DFT results

ordered Ta0.5Nb0.5B2 [Immm] | DFT (r2SCAN) | interband imaginary permittivity ε″ at 3 eV: 6.7 | interband imaginary permittivity ε″ at 5 eV: 9.9
Fe2VTe3 (iron vanadium telluride) [P2_1/m] | r²SCAN+rVV10 | occupation n_5p per Te atom: 4.5 | centroid of the occupied Te 5p PDOS (EF = 0): -3.30 eV